{"formula": "AlB4N5", "sg": "I-4", "case": "+1.5% uniaxial strain along [001]", "xc": "r2SCAN", "calculated smallest direct gap [eV]": 5.112}
{"formula": "Co2MnGa", "sg": "P4/mmm", "case": "P4/mmm-ordered, unlike-pair fraction 33%", "xc": "PBEsol", "density of states within about 0.4 eV of the Fermi level [states/eV per atom]": 0.707, "spin polarisation near the Fermi level [%]": 61.12, "largest spin moment on one atom [μB]": 2.614, "energy relative to the Fm-3m order [meV/atom]": 68.29, "expt.": "Co2MnGa (L21, Fm-3m): ordered moment = 3 μB (for Mn)"}
{"formula": "V3Rh3Co2", "sg": "Immm", "case": "at 4 GPa", "xc": "PET-OMat-S (machine-learned potential)", "volume [Å³ per atom]": 12.6}
{"formula": "KSnTe2", "sg": "I4/mcm", "xc": "vdW-DF-cx", "density of states within about 0.2 eV of the Fermi level [states/eV per atom]": 0.315}
{"formula": "Pb3Si3N8", "sg": "P-6", "xc": "HSE06", "lattice constant a [Å]": 8.344, "lattice constant c [Å]": 3.188, "density [g/cm³]": 7.065, "mean distance to the nearest neighbour [Å]": 1.840, "shortest distance from Pb to its first shell of neighbours [Å]": 2.068, "longest distance from Pb to its first shell of neighbours [Å]": 2.196}
{"formula": "Ni3Fe3Cu2", "sg": "Cmmm", "xc": "LDA", "density of states within about 0.2 eV of the Fermi level [states/eV per atom]": 0.878, "spin polarisation near the Fermi level [%]": -54.07, "largest spin moment on one atom [μB]": 2.664}
{"formula": "Mo3MnIr4", "sg": "Cmmm", "case": "keeping the V3MnIr4 lattice", "xc": "optPBE-vdW", "density of states within about 0.2 eV of the Fermi level [states/eV per atom]": 0.734, "spin polarisation near the Fermi level [%]": -4.83, "largest spin moment on one atom [μB]": 2.398}
{"formula": "L12 CrPd3", "sg": "Pm-3m", "case": "biaxial ε_∥ = +0.8%, (001) plane", "xc": "PBEsol+DMFT", "largest lasting moment of a d shell in the paramagnet [μB]": 4.297, "largest instantaneous moment of a d shell [μB]": 4.391}